Formula & System & Functional & Remark & Bond length averaged over the stretching bonds [Å] \\
\hline
α-cristobalite SiO2(101) with 4.9 single silanols per nm² & band of the Si-O stretch of O bonded to Hf and Si (mixed with the Hf-O stretch of O bonded to Hf and Si; motion of the slab's own bonds; one mode per cell) at the reacting site after the step O-HfCl3* + glycol → O-HfCl2(OCH2CH2OH)* + HCl (earlier: HfCl4 binds at O-H and loses Cl as HCl), 1.6 nm² cell & rev-vdW-DF2 & the product may have lower forms & 1.626 \\